DFT results

Crystal & Symmetry & Case & Method & Remark & Result \\
\hline
Li$_2$YSiN$_3$ & C2/m & - & DFT-r2SCAN & - & density 3.65 g/cm³; energy above competing phases 77 meV/atom; cohesive energy 5.04 eV/atom \\
NaBa$_{23}$W$_7$TcO$_{48}$ & F$\bar{4}$3m & - & r2SCANh & - & formation energy -2.76 eV per atom \\
Be$_5$Sb$_2$Te$_4$ & C222$_1$ & H$_{\mathrm{i}}$ & the study of a defect (r2SCAN+rVV10, against HSE06's band edges) & - & defect's formation energy in mid-gap, under the growth that favours it 1.63 eV \\
Ag$_8$WSb$_7$Te$_{16}$ & R$\bar{3}$m & - & DFT-r2SCAN & the magnetic order is undecided & net magnetic moment 0.09 μB per atom \\
RbInO$_2$ & Pbca & - & DFT-r2SCAN & - & calculated band gap 2.39 eV \\
Be$_3$AlN$_3$ (10$\bar{1}$4) & R3m & - & DFT-r2SCAN & may be polar & surface energy 1.69 J/m² \\
K$_4$Pt$_3$Bi$_2$ & P$\bar{6}$2m & - & DFT-r2SCAN & - & formation energy -0.25 eV per atom \\
Fe$_3$Pd$_8$ (20$\bar{5}$) & C2/m & - & DFT-r2SCAN & - & surface energy 1.80 J/m² \\
K$_2$CuAlP$_2$ & P$\bar{4}$m2 & - & r2SCAN+rVV10 & - & bulk modulus 37 GPa \\
TiTaC$_2$ & I4$_1$/amd & - & DFT-r2SCAN & - & density 9.86 g/cm³; energy above competing phases -4 meV/atom; cohesive energy 7.85 eV/atom; states at Fermi level 0.27 per eV per atom \\
Fr$_2$Pd$_3$Se$_4$ & Fmmm & - & DFT-r2SCAN & - & density 6.53 g/cm³; energy above competing phases -89 meV/atom \\
La3O & I4/mmm & no spin & DFT-r2SCAN & - & volume 27.3 Å³ per atom \\